Simulation summary

| formula | space group | functional | remark | total magnetic moment per atom [μB per atom] |
|---|---|---|---|---|
| Na3LaSb2 | P21/m | r²SCAN+rVV10 | - | 0.00 |
| NaLi2AgO2 | Ibam | r²SCAN | - | 0.00 |
| RbVF6 | Fm-3m | GGA-PBE | - | 0.00 |
| K2PdH4 | P4/mmm | r²SCANh | - | 0.00 |
| UNiGa5 | P4/mmm | r²SCAN | - | 0.00 |
| PrNi4Ge | Cmmm | GGA-PBE | 4f moments left out | 0.00 |
| B20 RhSn | - | GGA-PBE | - | 0.00 |
| Rb2MgCrF6 | I4/mmm | r²SCAN+U | the magnetic order is undecided | 0.40 |
| PbSiF6 | R3 | GGA-PBE | - | 0.00 |
| Nb2O2N | P-3m1 | r²SCAN+rVV10 | - | 0.00 |
| ScCu2 | I4/mmm | r²SCAN | - | 0.00 |
| W2Mn2FeB5 | Cmcm | r²SCAN | - | 0.74 |
| ordered Ta0.5Nb0.5B | I41md | GGA-PBE | - | 0.00 |
| RbLiFe2O4 | P-62c | r²SCAN | - | 0.00 |
| Cs2Te | Pnma | r²SCAN | - | 0.00 |
| LiNiVF7 | P-1 | r²SCAN+U | - | 0.00 |
| SmNi4In | F-43m | r²SCAN | 4f moments left out | 0.00 |
| Ti6Os2Be | I4/mmm | r²SCAN+rVV10 | - | 0.00 |
| Mn2ZnSb2 | P42/nmc | r²SCAN+rVV10 | - | 0.00 |
| LiNiMnF6 | P42nm | r²SCAN+U | - | 0.00 |
| NaNiAsO4 | R-3 | r²SCAN | - | 0.00 |
| CaRh3B2 | P6/mmm | GGA-PBE | - | 0.00 |
| Sr2CrRuO6 | Cmc21 | r²SCAN | - | 0.00 |
| CoAsTe | P21/c | GGA-PBEsol | - | 0.00 |
| BaMn(TeO3)2 | R-3 | r²SCAN+U | - | 0.00 |
| Cs5LiS3 | Pm | r²SCAN | - | 0.00 |
| Co7Pt | Fmm2 | r²SCAN | - | 1.65 |
| NiZr2NbTe6 | P-1 | r²SCAN | - | 0.00 |
| Li3LaBi2 | P-3m1 | r²SCAN+rVV10 | - | 0.00 |
| Sr2CrRhO6 | Cmc21 | r²SCAN+U | - | 0.10 |
| BeMnSiTe4 | I-4 | r²SCAN+rVV10 | - | 0.00 |
| CuScWCl7 | P-1 | r²SCAN+rVV10 | - | 0.00 |